At the optB88-vdW level, RhCuAl2 (space group Fm-3m) shows an electronic density of states near the Fermi level (within about 0.2 eV) of 0.354 states/eV per atom and a mean magnitude of the group velocity on the Fermi surface of 8.580 10⁵ m/s. At the rVV10 level, Hf2SSe2Te (space group No. 156) (uniaxial [11-20] strain of -0.75%) shows an electronic density of states near the Fermi level (within about 0.2 eV) of 0.230 states/eV per atom, a ΔE vs. the undeformed cell of 0.388 meV per atom and a uniaxial stress (tension positive) of -0.662 GPa. At the MS1 level, PdAgC2 (space group No. 194) (at the lattice parameters of PdAgO2) shows an electronic density of states near the Fermi level (within about 0.2 eV) of 0.795 states/eV per atom. According to r²SCAN+D3(BJ), Cu2MoBr6 (space group R-3) (+1.2% biaxial strain in the (0001) plane) has an electronic density of states near the Fermi level (within about 0.2 eV) of 0.591 states/eV per atom, a spin polarisation in the vicinity of the Fermi level of 98.76 %, a largest atomic spin magnetic moment of 1.994 Bohr magnetons, a ΔE vs. the undeformed cell of 1.524 meV per atom and a mean in-plane stress σ_∥ (positive = tensile) of 0.732 GPa. At the OFR2 level, Sc2Ru3Al (space group No. 65) shows an electronic density of states near the Fermi level (within about 0.2 eV) of 0.881 states/eV per atom. According to HSE06+D3(BJ), PdNb2S4Se2 (space group No. 12) has an electronic density of states near the Fermi level (within about 0.2 eV) of 0.136 states/eV per atom. At the hybrid DFT (HSE06) level, Au4PdSn3 (space group No. 25) shows an electronic density of states near the Fermi level (within about 0.2 eV) of 0.340 states/eV per atom. According to optB88-vdW, Pd2AuAgSn (space group No. 156) has an electronic density of states near the Fermi level (within about 0.2 eV) of 0.439 states/eV per atom. According to rSCAN, niobium indium carbide (space group No. 160) has an electronic density of states near the Fermi level (within about 0.2 eV) of 0.417 states/eV per atom and a mean magnitude of the group velocity on the Fermi surface of 4.598 10⁵ m/s. At the DFT-PBEsol level, TaNbRh2Pt2Zn2 (space group C222) shows an electronic density of states near the Fermi level (within about 0.2 eV) of 0.374 states/eV per atom, a G_H of 82.09 GPa, an aggregate Young's modulus Y (VRH) of 221.2 GPa, a Poisson's ratio (Hill) of 0.347, an isotropic aggregate V_P of 4.968 km/s and a shear sound speed (polycrystalline) of 2.405 km/s. At the DFT-PBEsol level, ZrRuC (space group No. 189) shows an electronic density of states near the Fermi level (within about 0.2 eV) of 0.525 states/eV per atom, a G_H of 137.2 GPa, an aggregate Young's modulus Y (VRH) of 351.7 GPa, a single-crystal elastic constant C11 of 445.1 GPa, a single-crystal elastic constant C12 of 175.4 GPa and a single-crystal elastic constant C13 of 187.6 GPa. According to PBEsol+SOC, Ti3RuPd4 (space group P4/mmm) has an electronic density of states near the Fermi level (within about 0.2 eV) of 0.566 states/eV per atom. At the optB86b-vdW level, Ti3NbMoGe3 (space group No. 99) shows an electronic density of states near the Fermi level (within about 0.2 eV) of 0.829 states/eV per atom, a spin polarisation in the vicinity of the Fermi level of -9.29 % and a largest atomic spin magnetic moment of 0.320 Bohr magnetons. At the HSEsol+SOC level, YPb2 (space group No. 63) (biaxially strained by +0.75% in the (100) plane) shows an electronic density of states near the Fermi level (within about 0.2 eV) of 0.473 states/eV per atom, a ΔE vs. the undeformed cell of 0.797 meV per atom and a mean in-plane stress σ_∥ (positive = tensile) of 0.595 GPa. According to DFT-PBEsol, PdIn (space group No. 198) has an electronic density of states near the Fermi level (within about 0.2 eV) of 0.283 states/eV per atom. According to DFT (LDA), delta-Pd2Al3 (space group No. 164) has an electronic density of states near the Fermi level (within about 0.2 eV) of 0.227 states/eV per atom. According to optB86b-vdW, SbTe5 (space group No. 10) (+3% biaxial strain parallel to (001), zero out-of-plane strain) has an electronic density of states near the Fermi level (within about 0.2 eV) of 0.521 states/eV per atom. According to r²SCAN+SOC, Sc3InO (space group No. 221) has an electronic density of states near the Fermi level (within about 0.2 eV) of 0.616 states/eV per atom. According to r²SCAN+SOC, Mo2SiP (space group Pmn21) has an electronic density of states near the Fermi level (within about 0.2 eV) of 0.543 states/eV per atom. According to DFT-PBEsol, TiWCN (space group No. 109) has an electronic density of states near the Fermi level (within about 0.2 eV) of 0.480 states/eV per atom, a G_H of 175.8 GPa, an aggregate Young's modulus Y (VRH) of 447.7 GPa, a single-crystal elastic constant C11 of 751.8 GPa, a single-crystal elastic constant C12 of 139.9 GPa and a single-crystal elastic constant C13 of 153.0 GPa. According to rVV10, ZrTi2SSe5 (space group No. 156) has an electronic density of states near the Fermi level (within about 0.2 eV) of 0.248 states/eV per atom, a G_H of 23.46 GPa, an aggregate Young's modulus Y (VRH) of 58.26 GPa, a single-crystal elastic constant C11 of 110.8 GPa, a single-crystal elastic constant C12 of 26.68 GPa and a single-crystal elastic constant C13 of 13.78 GPa. According to N12, TiZrNb2Si2 (space group No. 107) has an electronic density of states near the Fermi level (within about 0.2 eV) of 0.501 states/eV per atom. According to DFT-PBEsol, Cu2Ag (space group No. 129) has an electronic density of states near the Fermi level (within about 0.2 eV) of 0.307 states/eV per atom, an intraband plasma frequency ω_p (isotropic average) of 7.935 eV, an unscreened plasma energy in the basal plane of 7.819 eV, a c-axis unscreened plasma energy of 8.161 eV, an orientation-averaged ρλ product of 8.346 10⁻¹⁶ Ω m² and an ab-plane ρ × λ of 8.633 10⁻¹⁶ Ω m². According to DFT-PBEsol, rutile molybdenum dioxide has an electronic density of states near the Fermi level (within about 0.2 eV) of 0.548 states/eV per atom and a spin polarisation in the vicinity of the Fermi level of 36.63 %. At the rVV10 level, TiNbNi2Zn2 (space group No. 164) (pressurized to 5 GPa) shows an electronic density of states near the Fermi level (within about 0.2 eV) of 0.463 states/eV per atom. According to DFT (LDA), La2Rh2Sb (space group No. 71) has an electronic density of states near the Fermi level (within about 0.2 eV) of 0.534 states/eV per atom. According to MS-PBEl, ordered Ta0.5Nb1.5Au (space group No. 38) has an electronic density of states near the Fermi level (within about 0.2 eV) of 0.622 states/eV per atom. According to vdW-DF-cx, MgLuZn (space group No. 189) has an electronic density of states near the Fermi level (within about 0.2 eV) of 0.655 states/eV per atom. At the r²SCAN-L level, Al5As2Sb3 (space group R-3m) (-3% biaxial strain in the (11-20) plane) shows an electronic density of states near the Fermi level (within about 0.2 eV) of 0.417 states/eV per atom and a mean in-plane stress σ_∥ (positive = tensile) of -3.917 GPa. At the DFT (r2SCAN) level, Zr2CB (space group Pmma) shows an electronic density of states near the Fermi level (within about 0.2 eV) of 0.366 states/eV per atom. According to SOGGA, In4GaP4Bi (space group No. 44) has an electronic density of states near the Fermi level (within about 0.2 eV) of 0.079 states/eV per atom. At the DFT (r2SCAN) level, PtNi2Ga (space group P4/mmm) shows an electronic density of states near the Fermi level (within about 0.2 eV) of 0.501 states/eV per atom, a mean magnitude of the group velocity on the Fermi surface of 3.420 10⁵ m/s, a spin polarisation in the vicinity of the Fermi level of -53.84 % and a largest atomic spin magnetic moment of 0.505 Bohr magnetons.